DFT results

With r²SCAN, we obtain for W3Al [P4/mmm, tetragonal] a volume of 15.6 Å³ per atom.